DFT results

* sphalerite-type GaN with 18.8% Ca occupancy of the cation sites and a compensating vacancy fraction of 6.25% on the N sites, fully relaxed Ga₃₉Ca₉N₄₅ supercell, one special quasi-random structure: r²SCAN+rVV10 (remark: the same calculation in HSE06 missed its lab check) calculated band gap (counting any defect levels) 1.01 eV
* parallel bilayer GaSe with AbbA BccB stacking, layers pressed together at 8 GPa, registry given from bottom to top, anions as capital letters: rev-vdW-DF2 (remark: not checked against measurements) calculated band gap 0.98 eV
* polar orthorhombic Hf₀.₅Zr₀.₅O₂ (space group 29) with cation-site Zn at 3.12% and compensating O vacancies on 1.56% of the O sublattice, (111) epitaxial film, 0% biaxial strain, alloy modeled by one Zr₁₆Hf₁₅ZnO₆₃ SQS, polarization reversal of 32 formula units along the lowest path found without constraints: HSE06 on r²SCAN+rVV10 geometries calculated band gap (at the transition state) 5.53 eV
* perovskite PbTiO3, (110) film at +2% biaxial strain, space group P1: DD-PBE0 on r²SCAN+rVV10 geometries (remark: not checked against measurements) calculated band gap 3.13 eV
* polar orthorhombic HfO₂ (space group 29) with cation-site Tb at 6.25% and compensating O vacancies on 1.56% of the O sublattice, zero stress, one Hf₃₀Tb₂O₆₃ SQS supercell, coherent switching, oxygen moving across the cation planes, Pbcm pathway: HSE06 on r²SCAN+rVV10 geometries (remark: 4f levels left out) calculated band gap (at the transition state) 4.83 eV
* antipolar orthorhombic (Pbca) HfO2 with La on 12.5% of the cation sites and compensating vacancies on 3.12% of the O sites, with the dopants clustered on neighbouring sites, fully relaxed Hf₂₈La₄O₆₂ supercell: HSE06 on r²SCAN+rVV10 geometries (remark: not checked against measurements) calculated band gap (counting any defect levels) 5.46 eV
* wurtzite-type Zn₀.₆₇Mg₀.₃₃O substituted with sodium on 8.33% of the cation sites and compensating oxygen vacancies on 4.17% of the oxygen sites, fully relaxed Zn₂₈Mg₁₆Na₄O₄₆ supercell, one special quasi-random structure: HSE06 on r²SCAN+rVV10 geometries (remark: this method missed its lab check) calculated band gap (counting any defect levels) 3.02 eV
* polar orthorhombic Pca21 phase of HfO₂ codoped with nitrogen on 1.56% and hydrogen on 1.56% of the anion sites, fully relaxed Hf₃₂O₆₂NH supercell: HSE06 on r²SCAN+rVV10 geometries (remark: not checked against measurements) calculated band gap (counting any defect levels) 5.44 eV
* Hf₀.₅Zr₀.₅O₂ in the tetragonal P42/nmc phase with 9.38% aluminum and 9.38% vanadium substitution on the cation sublattice, fully relaxed Hf₁₃Zr₁₃Al₃V₃O₆₄ supercell, one special quasi-random structure: HSE06 (remark: not checked against measurements; the tetragonal cell is distorted, and is tetragonal only on average) calculated band gap (counting any defect levels) 3.78 eV
* wurtzite AlN with Zr on 6.25% of the cation sites and compensating vacancies on 2.08% of the cation sites, (0001) film at +1% biaxial strain, one quasi-random Al44Zr3N48 cell, lowest unconstrained path found for polarization reversal in 48 formula units: HSE06 on r²SCAN+rVV10 geometries calculated band gap (at the transition state) 3.51 eV
* perovskite BaTiO3 with 1 Bi for Ba and 1 Na for Ba in 8 formula units, lowest arrangement found, stress-free, space group Cm: DD-PBE0 on r²SCAN+rVV10 geometries (remark: not checked against measurements; functionals give different space groups) calculated band gap 3.37 eV
* La,Ce-codoped polar orthorhombic (Pca2_1) Hf₀.₅Zr₀.₅O₂ with La on 6.25% and Ce on 3.12% of the cation sites and compensating vacancies on 1.56% of the O sites, fully relaxed, one Zr₁₅Hf₁₄La₂CeO₆₃ SQS, lowest unconstrained polarization switching pathway found for 32 f.u.: HSE06 on r²SCAN+rVV10 geometries calculated band gap (at the transition state) 4.20 eV